Simulation summary

The etch step (*O)2Si(OH)2 + H2O(g) + H2O(g) → (*O)Si(OH)3 + *OH + H2O(g) (H2O breaking the Si-O back bond, with a second H2O as the proton's relay; once the site has reacted with 1 H2O) on amorphous SiO2 surface with 1.4 free OH/nm² (at the Si that starts bonded to O at 1.61, O at 1.62, O at 1.63 and O at 1.63 Å, whose 1.63 Å bond breaks, 1.45 nm² cell) was studied in HSE06-D3(BJ)//r2SCAN+rVV10 (remark: not checked against measurements; a better way to the gas may need less; one patch of a glass that a learned potential made; one site of one small amorphous model; the surface is metastable, as it has a lower form), where its desorption energy of the gas-phase product equals 0.46 eV.